Calculated properties

the reaction Mo((CH3)3CN)(N(CH3)2)* → Mo((CH3)3CN)* + N(CH3)2* on Mo/N-terminated β-Mo2N(001) was studied in rev-vdW-DF2 (remark: the program warned about an electronic state), where its Mo-N bond length in the transition state (breaking bond) equals 2.98 angstrom, its ν_imag of the transition state (magnitude, slab frozen) equals 102 1/cm, its Bader charge on the adsorbate in the transition state (net) equals -0.80 e and its ΔZPE‡ (forward) equals -0.07 eV.